DFT-PBE predicts that Hf3V2N5 (space group Immm) has a calculated band gap of 0.00 eV. PET-OMAD-S (machine-learned potential) gives ordered PbS₀.₅Te₀.₅ (space group R3̄m) (+0.5% biaxial strain in the (11-20) plane) an energy relative to the unstrained cell of 0.375 meV/atom and a mean in-plane stress, positive in tension of 0.406 GPa. SevenNet-l3i5 (machine-learned potential) predicts that ordered MgS₀.₈Te₀.₂ (space group I4/m) has a bulk modulus of 66 GPa. DFT-PBEsol gives ordered W₀.₇₅Mo₀.₂₅Se₃ (space group P4/mmm) a volume of 29.2 Å³/atom. DFT-PBE predicts that YScIn₂N₄ (space group Cm) (+3% shear strain between [001] and [010]) has a mean electron effective mass of 0.15 m_e. revTPSS predicts that TiVCN (space group R3m) has a volume of 9.3 Å³/atom. DFT-PBEsol gives V3Sb2Se3 (space group P-62m) (-1.2% uniaxial strain along [0001]) a volume of 19.3 Å³/atom. DFT (LDA) gives LaAs (space group Fm-3m) (on the lattice of LaP) (remark: doubtful) a density of states within about 0.2 eV of the Fermi level of 0.132 states/eV per atom. DFT-r2SCAN gives ordered Sn₀.₂₅Si₀.₇₅O₂ (space group P3) (on the lattice of GeSi3O8) a mean distance to the nearest neighbour of 1.621 Å and a mean distance from the Sn site to its 4 nearest neighbours of 1.912 Å. HSE06@PBE predicts that ordered In₀.₅Ga₀.₅S₀.₅Se₀.₅ (space group P6̄m2) (-0.75% biaxial strain in the (0001) plane) has a calculated smallest direct gap of 1.462 eV. GFN1-xTB (tight binding) predicts that In2PAs (space group P-4m2) (+2.25% uniaxial strain along [001], other dimensions held) (remark: without LO-TO splitting) has a highest zone-center phonon frequency of 313 cm-1. BKS (force field) gives stishovite (SiO₂) (remark: doubtful) an energy relative to the I-42d structure of -134.7 meV/atom.